First-principles data

Q: What does r²SCAN give for Zn4B6O12Se (space group I-43m, no. 217)?
A: The max. phonon frequency is 1151 cm-1, the maximum longitudinal phonon frequency at the Gamma point is 1138 cm-1, the centroid of the phonon DOS is 565 cm-1, the first-moment Debye temperature is 1084 K, the max. phononic bandgap width is 0 cm-1 and the ZPE is 105.0 meV/atom.

Q: What does r²SCAN give for SrGe2O5 (space group P-1)?
A: The max. phonon frequency is 865 cm-1, the centroid of the phonon DOS is 386 cm-1, the first-moment Debye temperature is 741 K, the max. phononic bandgap width is 51 cm-1, the ZPE is 71.8 meV/atom and the specific isochoric heat capacity c_v at T = 298 K is 0.471 J g⁻¹ K⁻¹.

Q: What does r²SCAN+U+rVV10 give for MnSb2F12 (space group P-1)?
A: The max. phonon frequency is 720 cm-1, the maximum longitudinal phonon frequency at the Gamma point is 720 cm-1, the centroid of the phonon DOS is 304 cm-1, the first-moment Debye temperature is 583 K, the max. phononic bandgap width is 133 cm-1 and the ZPE is 56.5 meV/atom.

Task: estimate the r²SCAN result for Zn2S2O7 (space group P-1, no. 2).
Answer: max. phonon frequency 1306 cm-1, maximum longitudinal phonon frequency at the Gamma point 1306 cm-1, centroid of the phonon DOS 448 cm-1, first-moment Debye temperature 860 K, max. phononic bandgap width 118 cm-1 and ZPE 83.4 meV/atom

Task: estimate the r²SCAN result for LaCrO5H (space group P21/c, no. 14).
Answer: max. phonon frequency 3719 cm-1, centroid of the phonon DOS 532 cm-1, first-moment Debye temperature 1021 K, max. phononic bandgap width 2678 cm-1, ZPE 99.0 meV/atom and specific isochoric heat capacity c_v at T = 298 K 0.513 J g⁻¹ K⁻¹

Q: What does r²SCAN give for ordered Ba0.5Sr0.5MoO4 (space group I-4m2, no. 119)?
A: The max. phonon frequency is 939 cm-1, the centroid of the phonon DOS is 343 cm-1, the first-moment Debye temperature is 657 K, the max. phononic bandgap width is 411 cm-1, the ZPE is 63.7 meV/atom and the specific isochoric heat capacity c_v at T = 298 K is 0.424 J g⁻¹ K⁻¹.

Q: What does r²SCAN+U give for CrBiAsO6 (space group C2, no. 5)?
A: The max. phonon frequency is 736 cm-1, the maximum longitudinal phonon frequency at the Gamma point is 710 cm-1, the centroid of the phonon DOS is 386 cm-1, the first-moment Debye temperature is 740 K, the max. phononic bandgap width is 0 cm-1 and the ZPE is 71.7 meV/atom.

Task: estimate the r²SCAN result for AlSiP3 (space group Pnma, no. 62).
Answer: max. phonon frequency 514 cm-1, centroid of the phonon DOS 308 cm-1, first-moment Debye temperature 591 K, max. phononic bandgap width 15 cm-1, ZPE 57.3 meV/atom and specific isochoric heat capacity c_v at T = 298 K 0.691 J g⁻¹ K⁻¹

Q: What does r²SCAN+U give for FeSr2O3Cl (space group P4/nmm, no. 129)?
A: The max. phonon frequency is 685 cm-1, the maximum longitudinal phonon frequency at the Gamma point is 680 cm-1, the centroid of the phonon DOS is 259 cm-1, the first-moment Debye temperature is 496 K, the max. phononic bandgap width is 32 cm-1 and the ZPE is 48.1 meV/atom.

Task: estimate the r²SCAN result for YSb5O12 (space group R-3m, no. 166).
Answer: max. phonon frequency 840 cm-1, maximum longitudinal phonon frequency at the Gamma point 828 cm-1, centroid of the phonon DOS 365 cm-1, first-moment Debye temperature 701 K, max. phononic bandgap width 56 cm-1 and ZPE 68.0 meV/atom

Q: What does r²SCAN give for DyAsSe (space group Pnma, no. 62) (remark: may be too low, without LO-TO splitting)?
A: The max. phonon frequency is 229 cm-1.

Q: What does r²SCAN+U give for FeMg2BiO6 (space group R3, no. 146)?
A: The max. phonon frequency is 657 cm-1, the maximum longitudinal phonon frequency at the Gamma point is 635 cm-1, the centroid of the phonon DOS is 362 cm-1, the first-moment Debye temperature is 694 K, the max. phononic bandgap width is 31 cm-1 and the ZPE is 67.3 meV/atom.

Task: estimate the r²SCAN result for KZn2BO3Cl2 (space group R32, no. 155).
Answer: max. phonon frequency 1343 cm-1, maximum longitudinal phonon frequency at the Gamma point 1331 cm-1, centroid of the phonon DOS 355 cm-1, first-moment Debye temperature 681 K, max. phononic bandgap width 290 cm-1 and ZPE 66.0 meV/atom

Q: What does r²SCAN+rVV10 give for Ba2GeTe2S2 (space group P21/m, no. 11)?
A: The max. phonon frequency is 389 cm-1, the maximum longitudinal phonon frequency at the Gamma point is 389 cm-1, the centroid of the phonon DOS is 140 cm-1, the first-moment Debye temperature is 269 K, the max. phononic bandgap width is 96 cm-1 and the ZPE is 26.0 meV/atom.

Task: estimate the r²SCAN result for ordered Cd0.5Zn0.5S (space group I-42d, no. 122).
Answer: max. phonon frequency 331 cm-1, maximum longitudinal phonon frequency at the Gamma point 331 cm-1, centroid of the phonon DOS 193 cm-1, first-moment Debye temperature 369 K, max. phononic bandgap width 60 cm-1 and ZPE 35.8 meV/atom

Task: estimate the r²SCAN+rVV10 result for TcCl4 (technetium(IV) chloride) (space group Pbca, no. 61).
Answer: max. phonon frequency 410 cm-1, centroid of the phonon DOS 196 cm-1, first-moment Debye temperature 375 K, max. phononic bandgap width 50 cm-1, ZPE 36.4 meV/atom and specific isochoric heat capacity c_v at T = 298 K 0.474 J g⁻¹ K⁻¹

Q: What does r²SCAN+U give for WOF3 (space group P212121, no. 19)?
A: The max. phonon frequency is 939 cm-1, the maximum longitudinal phonon frequency at the Gamma point is 939 cm-1, the centroid of the phonon DOS is 329 cm-1, the first-moment Debye temperature is 631 K, the max. phononic bandgap width is 83 cm-1 and the ZPE is 61.2 meV/atom.

Q: What does r²SCAN give for Sn2TiO6 (space group P42/mnm, no. 136)?
A: The max. phonon frequency is 778 cm-1, the centroid of the phonon DOS is 384 cm-1, the first-moment Debye temperature is 736 K, the max. phononic bandgap width is 0 cm-1, the ZPE is 71.3 meV/atom and the specific isochoric heat capacity c_v at T = 298 K is 0.437 J g⁻¹ K⁻¹.

Q: What does r²SCAN+rVV10 give for UCl3·6H2O (space group P2/c, no. 13)?
A: The max. phonon frequency is 3623 cm-1, the maximum longitudinal phonon frequency at the Gamma point is 3623 cm-1, the centroid of the phonon DOS is 1017 cm-1, the first-moment Debye temperature is 1950 K, the max. phononic bandgap width is 1728 cm-1 and the ZPE is 189.1 meV/atom.

Task: estimate the r²SCAN+rVV10 result for In2Te2S (space group Imm2, no. 44).
Answer: max. phonon frequency 359 cm-1, maximum longitudinal phonon frequency at the Gamma point 359 cm-1, centroid of the phonon DOS 130 cm-1, first-moment Debye temperature 249 K, max. phononic bandgap width 124 cm-1 and ZPE 24.2 meV/atom

Q: What does r²SCAN+rVV10 give for Sn3Ba2S8 (space group C2/m, no. 12)?
A: The max. phonon frequency is 357 cm-1, the maximum longitudinal phonon frequency at the Gamma point is 357 cm-1, the centroid of the phonon DOS is 183 cm-1, the first-moment Debye temperature is 351 K, the max. phononic bandgap width is 0 cm-1 and the ZPE is 34.0 meV/atom.

Task: estimate the r²SCAN result for ZnBe2Se3 (space group Cc).
Answer: max. phonon frequency 549 cm-1, maximum longitudinal phonon frequency at the Gamma point 541 cm-1, centroid of the phonon DOS 263 cm-1, first-moment Debye temperature 505 K, max. phononic bandgap width 177 cm-1 and ZPE 48.9 meV/atom

Task: estimate the r²SCAN result for BaS2O7 (barium disulfate) (space group P-1, no. 2).
Answer: max. phonon frequency 1352 cm-1 and maximum longitudinal phonon frequency at the Gamma point 1347 cm-1

Q: What does r²SCAN+U give for InWO4 (space group P21/c)?
A: The max. phonon frequency is 839 cm-1, the centroid of the phonon DOS is 353 cm-1, the first-moment Debye temperature is 678 K, the max. phononic bandgap width is 7 cm-1, the ZPE is 65.7 meV/atom and the specific isochoric heat capacity c_v at T = 298 K is 0.317 J g⁻¹ K⁻¹.

Task: estimate the r²SCAN+rVV10 result for SrCr4Se8 (space group R-3m).
Answer: max. phonon frequency 273 cm-1, centroid of the phonon DOS 156 cm-1, first-moment Debye temperature 299 K, max. phononic bandgap width 14 cm-1, ZPE 29.0 meV/atom and specific isochoric heat capacity c_v at T = 298 K 0.331 J g⁻¹ K⁻¹

Q: What does r²SCAN give for SnSb3(PO4)4 (space group Pm) (remark: has imaginary modes; may be too low, without LO-TO splitting)?
A: The max. phonon frequency is 1149 cm-1.

Q: What does r²SCAN give for CuAg3F7 (space group Cm, no. 8) (remark: may be too low, without LO-TO splitting)?
A: The max. phonon frequency is 466 cm-1.

In experiments on WB (I41/amd), the Debye temperature is 391 K (calorimetric, low-temperature specific heat).
Task: estimate the r²SCAN result for alpha-tungsten monoboride (space group I41/amd, no. 141).
Answer: max. phonon frequency 688 cm-1, centroid of the phonon DOS 369 cm-1, first-moment Debye temperature 708 K, max. phononic bandgap width 254 cm-1, ZPE 68.6 meV/atom and specific isochoric heat capacity c_v at T = 298 K 0.191 J g⁻¹ K⁻¹

Task: estimate the r²SCAN+rVV10 result for CaGa2Te4 (space group Cccm).
Answer: max. phonon frequency 242 cm-1, centroid of the phonon DOS 120 cm-1, first-moment Debye temperature 231 K, max. phononic bandgap width 10 cm-1, ZPE 22.4 meV/atom and specific isochoric heat capacity c_v at T = 298 K 0.244 J g⁻¹ K⁻¹

Task: estimate the r²SCAN result for MoErO4F (space group P21/c, no. 14).
Answer: max. phonon frequency 998 cm-1, maximum longitudinal phonon frequency at the Gamma point 998 cm-1, centroid of the phonon DOS 362 cm-1, first-moment Debye temperature 694 K, max. phononic bandgap width 233 cm-1 and ZPE 67.3 meV/atom

Q: What does r²SCAN give for Ir4La9RbO24 (space group I4/m, no. 87) (remark: may be too low, without LO-TO splitting)?
A: The max. phonon frequency is 709 cm-1.

Q: What does r²SCAN+rVV10 give for NiPS4 (space group P-1, no. 2)?
A: The max. phonon frequency is 629 cm-1, the maximum longitudinal phonon frequency at the Gamma point is 629 cm-1, the centroid of the phonon DOS is 266 cm-1, the first-moment Debye temperature is 511 K, the max. phononic bandgap width is 100 cm-1 and the ZPE is 49.5 meV/atom.